Relaxed structures from a DFT study of Si3H8 adsorbed on Ru/Si-terminated CsCl-type RuSi(110) precovered with 6.2 CO per nm²

They can include metastable forms and reference structures, such as a clean host or a free molecule. Learned potentials proposed many of the starting structures, and made any amorphous part.

A slab (C6H8O6Ru32Si35), relaxed in rev-vdW-DF2 with the first 32 atoms held:
87
Lattice="10.1525 0 0 -3.3842 9.5719 0 0 0 27.5" pbc="T T F"
Ru 0.846 1.196 6
Si 3.384 1.196 6
Ru 5.922 1.196 6
Si 8.46 1.196 6
Si 0 3.59 6
Ru 2.538 3.59 6
Si 5.076 3.59 6
Ru 7.614 3.59 6
Ru -0.846 5.982 6
Si 1.692 5.982 6
Ru 4.23 5.982 6
Si 6.768 5.982 6
Si -1.692 8.375 6
Ru 0.846 8.375 6
Si 3.384 8.375 6
Ru 5.922 8.375 6
Si 0 0 8.072
Ru 2.538 0 8.072
Si 5.076 0 8.072
Ru 7.614 0 8.072
Ru -0.846 2.393 8.072
Si 1.692 2.393 8.072
Ru 4.23 2.393 8.072
Si 6.768 2.393 8.072
Si -1.692 4.786 8.072
Ru 0.846 4.786 8.072
Si 3.384 4.786 8.072
Ru 5.922 4.786 8.072
Ru -2.538 7.179 8.072
Si 0 7.179 8.072
Ru 2.538 7.179 8.072
Si 5.076 7.179 8.072
Si 3.395 1.192 10.145
Si 1.682 5.971 10.145
Si 6.755 5.991 10.137
Si -1.692 8.377 10.145
Si 3.385 8.372 10.14
Ru 0.879 1.171 10.169
Ru 5.911 1.21 10.176
Si 8.471 1.208 10.155
Si -0.001 3.583 10.158
Ru 2.527 3.591 10.167
Si 5.077 3.589 10.155
Ru 7.625 3.586 10.161
Ru -0.884 6.009 10.157
Ru 4.242 5.966 10.176
Ru 0.871 8.351 10.166
Ru 5.897 8.394 10.17
Si -0.001 0.009 12.212
Si 1.729 2.364 12.201
Si 6.828 2.421 12.192
Si 3.342 4.754 12.202
Si 8.416 4.833 12.179
Si -0.005 7.155 12.202
Si 5.058 7.204 12.189
Si 1.705 9.537 12.175
Ru 7.545 0.044 12.326
Ru -0.748 2.332 12.27
Ru 4.183 2.441 12.308
Ru 5.982 4.749 12.308
Ru 0.727 4.805 12.259
Ru 2.58 7.096 12.325
Ru 7.535 7.245 12.316
Ru -0.751 9.513 12.317
H 1.224 4.681 13.865
H 9.207 2.255 13.982
C 4.601 2.197 14.148
C 2.577 0.018 14.212
C 7.646 0.027 14.218
C 5.655 4.945 14.173
C 2.382 7.115 14.213
C -2.516 7.17 14.211
Si -0.264 3.78 14.297
H -1.447 4.535 14.836
O 4.899 2.038 15.254
O 5.432 5.068 15.3
O 7.687 0.034 15.374
O 2.584 0.057 15.367
O -2.475 7.141 15.366
O 2.245 7.088 15.361
H 2.374 2.918 15.804
Si 0.98 3.24 16.23
H 0.016 0.25 16.711
H 1.012 4.526 16.997
Si 0.007 1.518 17.491
H 8.755 1.898 17.82
H 0.784 1.337 18.752

A slab (C6H8O6Ru32Si35), relaxed in rev-vdW-DF2 with the first 32 atoms held:
87
Lattice="10.1525 0 0 -3.3842 9.5719 0 0 0 27.5" pbc="T T F"
Ru 0.846 1.196 6
Si 3.384 1.196 6
Ru 5.922 1.196 6
Si 8.46 1.196 6
Si 0 3.59 6
Ru 2.538 3.59 6
Si 5.076 3.59 6
Ru 7.614 3.59 6
Ru -0.846 5.982 6
Si 1.692 5.982 6
Ru 4.23 5.982 6
Si 6.768 5.982 6
Si -1.692 8.375 6
Ru 0.846 8.375 6
Si 3.384 8.375 6
Ru 5.922 8.375 6
Si 0 0 8.072
Ru 2.538 0 8.072
Si 5.076 0 8.072
Ru 7.614 0 8.072
Ru -0.846 2.393 8.072
Si 1.692 2.393 8.072
Ru 4.23 2.393 8.072
Si 6.768 2.393 8.072
Si -1.692 4.786 8.072
Ru 0.846 4.786 8.072
Si 3.384 4.786 8.072
Ru 5.922 4.786 8.072
Ru -2.538 7.179 8.072
Si 0 7.179 8.072
Ru 2.538 7.179 8.072
Si 5.076 7.179 8.072
Si 3.384 1.196 10.145
Si 8.46 1.196 10.135
Si 0.013 3.605 10.148
Si 5.088 3.584 10.139
Si -1.704 8.381 10.139
Si 3.371 8.359 10.15
Ru 0.825 1.221 10.168
Ru 5.942 1.171 10.169
Ru 2.573 3.57 10.162
Ru 7.608 3.601 10.172
Ru -0.843 5.989 10.167
Si 1.692 5.982 10.174
Ru 4.226 5.976 10.168
Si 6.768 5.983 10.157
Ru 0.811 8.395 10.162
Ru 5.929 8.364 10.172
Si 10.118 0.028 12.156
Si 1.723 2.449 12.204
Si 6.803 2.364 12.155
Si 3.425 4.709 12.225
Si -1.638 4.818 12.179
Si 5.021 7.146 12.182
Si -0.042 7.256 12.225
Si 1.661 9.516 12.205
Ru 2.457 0.068 12.313
Ru 4.311 2.327 12.313
Ru 9.274 2.45 12.325
Ru 0.948 4.762 12.265
Ru 5.884 4.818 12.305
Ru -2.5 7.147 12.306
Ru 2.434 7.202 12.267
Ru 4.262 9.513 12.328
H 0.385 4.932 13.88
H 2.975 7.04 13.895
C 6.394 4.566 14.121
C 7.149 7.396 14.124
C 2.221 0.302 14.185
C 4.552 2.097 14.185
C -0.742 2.46 14.22
C 4.123 9.501 14.222
Si 1.696 5.97 14.348
O 6.779 4.411 15.202
O 6.768 7.549 15.206
O 2.01 0.532 15.298
O 4.768 1.87 15.299
O -0.659 2.5 15.372
O 4.037 9.457 15.374
H 4.341 4.475 15.625
H -0.918 7.545 15.586
Si 2.955 4.83 15.987
Si 0.418 7.069 15.996
H 2.174 3.607 16.343
H 1.252 8.21 16.48
H 0.247 6.069 17.093
H 2.998 5.755 17.159

A slab (C6H8O6Ru32Si35), relaxed in rev-vdW-DF2 with the first 32 atoms held:
87
Lattice="10.1525 0 0 -3.3842 9.5719 0 0 0 27.5" pbc="T T F"
Ru 0.846 1.196 6
Si 3.384 1.196 6
Ru 5.922 1.196 6
Si 8.46 1.196 6
Si 0 3.59 6
Ru 2.538 3.59 6
Si 5.076 3.59 6
Ru 7.614 3.59 6
Ru -0.846 5.982 6
Si 1.692 5.982 6
Ru 4.23 5.982 6
Si 6.768 5.982 6
Si -1.692 8.375 6
Ru 0.846 8.375 6
Si 3.384 8.375 6
Ru 5.922 8.375 6
Si 0 0 8.072
Ru 2.538 0 8.072
Si 5.076 0 8.072
Ru 7.614 0 8.072
Ru -0.846 2.393 8.072
Si 1.692 2.393 8.072
Ru 4.23 2.393 8.072
Si 6.768 2.393 8.072
Si -1.692 4.786 8.072
Ru 0.846 4.786 8.072
Si 3.384 4.786 8.072
Ru 5.922 4.786 8.072
Ru -2.538 7.179 8.072
Si 0 7.179 8.072
Ru 2.538 7.179 8.072
Si 5.076 7.179 8.072
Si 8.456 1.163 10.148
Ru 5.847 1.262 10.134
Ru 7.69 3.524 10.134
Si 5.081 3.622 10.148
Ru 4.177 6.027 10.131
Si 6.751 5.958 10.145
Ru 5.976 8.332 10.131
Si 3.402 8.4 10.145
Ru 0.863 1.179 10.178
Si 3.379 1.209 10.163
Si 0.005 3.576 10.164
Ru 2.522 3.607 10.179
Ru -0.854 5.979 10.17
Si 1.689 5.991 10.162
Si -1.689 8.367 10.16
Ru 0.855 8.379 10.171
Ru 7.578 0.023 12.071
Ru 5.959 4.763 12.07
Si 5.102 0.052 12.21
Si 1.692 2.39 12.211
Si 8.437 4.735 12.207
Si 3.42 4.829 12.227
Si 0 7.177 12.185
Si 6.735 9.531 12.233
Ru -0.793 2.322 12.343
Si 6.767 2.392 12.25
Ru 4.178 2.464 12.344
Ru 0.795 4.819 12.329
Ru 2.584 7.173 12.325
Si 5.077 7.179 12.264
Ru 7.569 7.183 12.324
Ru -0.795 9.537 12.329
C 2.473 0.044 14.22
C 9.142 2.304 14.229
C 4.377 2.525 14.233
C 0.936 4.73 14.22
C -2.376 6.865 14.18
C 2.363 7.474 14.184
H 5.832 8.83 15.204
H 4.659 5.688 15.318
O -2.225 6.651 15.306
O 2.198 7.669 15.311
O 2.402 0.097 15.372
O 9.005 2.289 15.375
O 4.503 2.58 15.379
O 1.029 4.669 15.37
Si 5.361 8.52 16.598
Si 4.886 6.213 16.706
H 4.111 9.316 16.805
H 6.031 5.455 17.292
H 3.659 5.95 17.514
H 0.601 1.027 17.968
H -1.944 8.311 18.006
Si -3.158 9.166 18.152
H 6.44 8.982 19.526

A slab (C6H8O6Ru32Si35), relaxed in rev-vdW-DF2 with the first 32 atoms held:
87
Lattice="10.1525 0 0 -3.3842 9.5719 0 0 0 27.5" pbc="T T F"
Ru 0.846 1.196 6
Si 3.384 1.196 6
Ru 5.922 1.196 6
Si 8.46 1.196 6
Si 0 3.59 6
Ru 2.538 3.59 6
Si 5.076 3.59 6
Ru 7.614 3.59 6
Ru -0.846 5.982 6
Si 1.692 5.982 6
Ru 4.23 5.982 6
Si 6.768 5.982 6
Si -1.692 8.375 6
Ru 0.846 8.375 6
Si 3.384 8.375 6
Ru 5.922 8.375 6
Si 0 0 8.072
Ru 2.538 0 8.072
Si 5.076 0 8.072
Ru 7.614 0 8.072
Ru -0.846 2.393 8.072
Si 1.692 2.393 8.072
Ru 4.23 2.393 8.072
Si 6.768 2.393 8.072
Si -1.692 4.786 8.072
Ru 0.846 4.786 8.072
Si 3.384 4.786 8.072
Ru 5.922 4.786 8.072
Ru -2.538 7.179 8.072
Si 0 7.179 8.072
Ru 2.538 7.179 8.072
Si 5.076 7.179 8.072
Si 3.412 1.181 10.143
Ru 5.916 1.213 10.14
Si 8.443 1.171 10.137
Si -0.001 3.589 10.114
Si 5.079 3.592 10.139
Si 1.707 6.004 10.136
Ru 4.236 5.968 10.141
Si 6.745 6.003 10.144
Si -1.691 8.378 10.138
Ru 0.83 8.376 10.141
Ru 5.941 8.375 10.14
Ru 0.853 1.199 10.172
Ru 2.54 3.584 10.173
Ru 7.614 3.596 10.172
Ru -0.852 5.982 10.173
Si 3.382 8.373 10.159
Si 3.411 4.802 12.149
Si 0.004 7.21 12.148
Si 6.762 9.544 12.149
Si 1.689 2.395 12.156
Si 6.745 2.375 12.15
Si -1.688 4.784 12.156
Ru 2.531 7.173 12.244
Ru 4.221 9.556 12.237
Ru 2.567 0.01 12.311
Ru 4.249 2.385 12.313
Ru 9.294 2.377 12.322
Ru 0.841 4.777 12.323
Ru 5.921 4.816 12.31
Ru 7.601 7.192 12.314
Si 5.063 7.185 12.555
Si 1.704 9.565 12.556
H 2.592 7.262 13.959
H 4.168 9.476 13.953
C 2.266 0.163 14.181
C 3.992 2.615 14.182
C 6.175 4.574 14.178
C -2.261 7.031 14.185
Si 8.516 1.261 14.293
Si -0.005 3.579 14.267
Si 1.623 5.902 14.292
C 5.003 7.217 14.49
C 1.762 9.528 14.49
H 9.447 0.498 15.185
H 7.497 1.88 15.198
H 0.961 2.892 15.184
H -0.972 4.263 15.185
H 2.641 5.281 15.198
H 0.691 6.662 15.184
O 2.088 0.25 15.321
O 3.845 2.757 15.321
O 6.321 4.427 15.316
O -2.088 6.941 15.325
O 4.977 7.226 15.636
O 1.786 9.515 15.636

A slab (C6H8O6Ru32Si35), relaxed in rev-vdW-DF2 with the first 32 atoms held:
87
Lattice="10.1525 0 0 -3.3842 9.5719 0 0 0 27.5" pbc="T T F"
Ru 0.846 1.196 6
Si 3.384 1.196 6
Ru 5.922 1.196 6
Si 8.46 1.196 6
Si 0 3.59 6
Ru 2.538 3.59 6
Si 5.076 3.59 6
Ru 7.614 3.59 6
Ru -0.846 5.982 6
Si 1.692 5.982 6
Ru 4.23 5.982 6
Si 6.768 5.982 6
Si -1.692 8.375 6
Ru 0.846 8.375 6
Si 3.384 8.375 6
Ru 5.922 8.375 6
Si 0 0 8.072
Ru 2.538 0 8.072
Si 5.076 0 8.072
Ru 7.614 0 8.072
Ru -0.846 2.393 8.072
Si 1.692 2.393 8.072
Ru 4.23 2.393 8.072
Si 6.768 2.393 8.072
Si -1.692 4.786 8.072
Ru 0.846 4.786 8.072
Si 3.384 4.786 8.072
Ru 5.922 4.786 8.072
Ru -2.538 7.179 8.072
Si 0 7.179 8.072
Ru 2.538 7.179 8.072
Si 5.076 7.179 8.072
Si 8.45 1.166 10.145
Ru 5.856 1.251 10.132
Ru 7.68 3.534 10.132
Si 5.087 3.619 10.144
Ru 4.163 6.038 10.133
Si 6.758 5.953 10.145
Ru 5.989 8.319 10.133
Si 3.395 8.405 10.145
Ru 0.849 1.187 10.178
Si 3.379 1.206 10.163
Si 0.005 3.579 10.163
Ru 2.534 3.598 10.178
Ru -0.842 5.972 10.178
Si 1.687 5.992 10.164
Si -1.687 8.365 10.164
Ru 0.841 8.385 10.178
Ru 5.921 4.786 12.067
Ru 4.231 9.571 12.067
Si 5.106 0.039 12.223
Si 1.691 2.392 12.209
Si 6.767 2.392 12.247
Si 8.431 4.746 12.221
Si 3.414 4.826 12.223
Si 0.001 7.178 12.209
Si 5.077 7.178 12.249
Si 6.74 9.532 12.224
Ru 2.537 0.001 12.334
Ru 4.232 2.423 12.342
Ru 9.303 2.361 12.341
Ru 0.847 4.784 12.332
Ru 7.615 7.145 12.342
Ru 2.537 7.211 12.343
C 2.543 0.001 14.23
C 9.229 2.187 14.232
C 4.286 2.608 14.23
C 0.841 4.784 14.229
C 7.557 6.964 14.232
C 2.601 7.383 14.234
O 2.548 0.003 15.385
O 9.173 2.056 15.377
O 4.329 2.742 15.376
O 0.834 4.783 15.383
O 7.513 6.829 15.377
O 2.651 7.509 15.379
H 3.139 4.661 17.633
H 5.432 5.386 17.938
H 5.36 1.777 18.193
Si 4.269 4.727 18.609
H 1.837 1.499 19.214
Si 4.822 2.569 19.345
H 3.845 5.57 19.766
Si 2.939 1.481 20.222
H 5.893 2.649 20.386
H 3.247 0.062 20.568
H 2.466 2.183 21.452

A slab (C6H8O6Ru32Si35), relaxed in rev-vdW-DF2 with the first 32 atoms held:
87
Lattice="10.1525 0 0 -3.3842 9.5719 0 0 0 27.5" pbc="T T F"
Ru 0.846 1.196 6
Si 3.384 1.196 6
Ru 5.922 1.196 6
Si 8.46 1.196 6
Si 0 3.59 6
Ru 2.538 3.59 6
Si 5.076 3.59 6
Ru 7.614 3.59 6
Ru -0.846 5.982 6
Si 1.692 5.982 6
Ru 4.23 5.982 6
Si 6.768 5.982 6
Si -1.692 8.375 6
Ru 0.846 8.375 6
Si 3.384 8.375 6
Ru 5.922 8.375 6
Si 0 0 8.072
Ru 2.538 0 8.072
Si 5.076 0 8.072
Ru 7.614 0 8.072
Ru -0.846 2.393 8.072
Si 1.692 2.393 8.072
Ru 4.23 2.393 8.072
Si 6.768 2.393 8.072
Si -1.692 4.786 8.072
Ru 0.846 4.786 8.072
Si 3.384 4.786 8.072
Ru 5.922 4.786 8.072
Ru -2.538 7.179 8.072
Si 0 7.179 8.072
Ru 2.538 7.179 8.072
Si 5.076 7.179 8.072
Si 8.452 1.169 10.147
Ru 5.855 1.252 10.133
Ru 7.683 3.533 10.133
Si 5.085 3.617 10.146
Ru 4.165 6.037 10.133
Si 6.758 5.956 10.146
Ru 5.989 8.321 10.133
Si 3.395 8.403 10.146
Ru 0.85 1.187 10.177
Si 3.38 1.208 10.165
Si 0.005 3.579 10.164
Ru 2.535 3.599 10.177
Ru -0.844 5.975 10.176
Si 1.689 5.994 10.164
Si -1.688 8.365 10.165
Ru 0.845 8.384 10.175
Ru 7.612 0.004 12.066
Ru 5.926 4.782 12.065
Si 5.105 0.039 12.218
Si 1.692 2.394 12.208
Si 6.768 2.394 12.245
Si 8.433 4.745 12.216
Si 3.414 4.826 12.221
Si 0.001 7.18 12.203
Si 5.078 7.18 12.247
Si 6.74 9.532 12.223
Ru 4.226 2.427 12.342
Ru 9.313 2.359 12.342
Ru 0.842 4.792 12.329
Ru 7.609 7.147 12.341
Ru 2.546 7.21 12.34
Ru -0.841 9.566 12.328
C 9.235 2.203 14.234
C 4.295 2.595 14.233
C 0.849 4.796 14.227
C 7.603 6.926 14.229
C 2.581 7.405 14.231
C -0.854 9.567 14.227
O 9.177 2.089 15.381
O 4.345 2.716 15.38
O 0.855 4.807 15.382
O 7.595 6.767 15.372
O 2.609 7.543 15.376
O -0.867 9.566 15.382
H -0.761 3.974 18.063
H 0.234 7.47 18.179
H 6.839 6.897 18.604
H 1.454 4.114 19.041
Si 0.019 4.479 19.234
Si -0.251 6.8 19.429
Si -2.506 7.334 19.783
H -2.701 8.802 19.974
H -0.486 3.805 20.467
H 0.569 7.309 20.573
H 7.137 6.622 20.993

A slab (C6O6Ru32Si32), relaxed in rev-vdW-DF2 with the first 32 atoms held:
76
Lattice="10.1525 0 0 -3.3842 9.5719 0 0 0 27.5" pbc="T T F"
Ru 0.846 1.196 6
Si 3.384 1.196 6
Ru 5.922 1.196 6
Si 8.46 1.196 6
Si 0 3.59 6
Ru 2.538 3.59 6
Si 5.076 3.59 6
Ru 7.614 3.59 6
Ru -0.846 5.982 6
Si 1.692 5.982 6
Ru 4.23 5.982 6
Si 6.768 5.982 6
Si -1.692 8.375 6
Ru 0.846 8.375 6
Si 3.384 8.375 6
Ru 5.922 8.375 6
Si 0 0 8.072
Ru 2.538 0 8.072
Si 5.076 0 8.072
Ru 7.614 0 8.072
Ru -0.846 2.393 8.072
Si 1.692 2.393 8.072
Ru 4.23 2.393 8.072
Si 6.768 2.393 8.072
Si -1.692 4.786 8.072
Ru 0.846 4.786 8.072
Si 3.384 4.786 8.072
Ru 5.922 4.786 8.072
Ru -2.538 7.179 8.072
Si 0 7.179 8.072
Ru 2.538 7.179 8.072
Si 5.076 7.179 8.072
Ru 0.919 1.143 10.135
Si 0 3.589 10.133
Ru 2.585 3.555 10.117
Ru 7.567 3.623 10.118
Ru -0.919 6.036 10.135
Si 3.392 1.193 10.167
Ru 5.927 1.193 10.175
Si 8.48 1.23 10.159
Si 5.076 3.59 10.159
Si 1.672 5.948 10.159
Ru 4.226 5.986 10.174
Si 6.761 5.986 10.167
Si -1.692 8.375 10.157
Ru 0.873 8.352 10.167
Si 3.384 8.375 10.162
Ru 5.896 8.398 10.167
Ru -0.79 2.403 12.074
Ru 0.79 4.775 12.074
Si -0.004 0.045 12.199
Si 6.845 2.435 12.197
Si 3.308 4.743 12.197
Si 0.004 7.134 12.2
Si 5.065 7.215 12.197
Si 1.704 9.535 12.197
Ru 7.578 0.055 12.348
Si 1.675 2.44 12.315
Ru 4.192 2.422 12.303
Si -1.675 4.738 12.315
Ru 5.961 4.757 12.303
Ru 2.574 7.123 12.348
Ru 7.547 7.225 12.316
Ru -0.778 9.526 12.316
C 2.473 0.066 14.213
C 7.739 0.101 14.236
C 4.5 2.231 14.177
C 5.654 4.947 14.177
C -2.472 7.112 14.212
C 2.419 7.071 14.236
O 4.711 2.103 15.304
O 5.444 5.073 15.304
O 2.386 0.145 15.36
O 7.839 0.137 15.385
O -2.384 7.031 15.359
O 2.324 7.029 15.386
